Compound	Case	Functional	Remark	Shortest distance from the molecule's H to the surface's Ru [Å]	Elongation of the molecule's most stretched H-H bond on adsorption [%]	Net Bader charge of the adsorbed molecule [e]
Ru (0001), bare	H2 adsorbed on a full inhibitor layer of (dimethylamino)trimethylsilane (bound by SiMe3(NMe2) → SiC5H14N* + ½ H2; 1.9 per nm²), 1.57 nm² supercell	r²SCAN+rVV10	includes a rearrangement of the surface; the adsorbed molecule has a nearly broken bond	1.68	31	-0.11